Formula  Symmetry  Case  Functional  Result
Mg2HfZrRh2Ga2  P-4m2  -  MS0  density of states within about 0.4 eV of the Fermi level 0.428 states/eV per atom; energy of mixing from MgHfRhGa and MgZrRhGa in the F-43m structure -2.680 meV/atom
monoclinic Sn$_{5}$Ge$_{8}$Si  Cm  neutral vacancy on the Ge sublattice (site 6 of 8), supercell of 42 atoms  AM05  density of states within about 0.4 eV of the Fermi level 0.189 states/eV per atom
tetragonal Sc$_{3}$GeN  P4/mbm  (100) surface plane, 12.2 Å thick layer  r2SCAN+SOC  density of states within about 0.2 eV of the Fermi level 0.886 states/eV per atom
In7GaAsSb7  P1  neutral In vacancy (site 1 of 7), 48-atom cell  HSE06  computed gap between filled and empty levels 0.000 eV; largest spin moment on one atom 0.113 μB
SrCuAs  -  (11-20) thin film, film thickness ~8 Å, plane indexed on the ordered lattice, Bi replacing the outermost As atoms  PBEsol  work function 3.37 eV
Na2LiBa3SbBi2  Amm2  -  HSE06  hole mass (harmonic mean over directions) 0.226 m_e; energy of mixing from Na3Ba3SbBi2 and Li3Ba3SbBi2 in the P-62m structure -1.079 meV/atom
BaMg11Zn  C2/m  -  r2SCAN  density of states within about 0.4 eV of the Fermi level 0.425 states/eV per atom
KNaLiRhH6  F-43m  -  PET-OMAD-S (machine-learned potential)  bulk modulus 36 GPa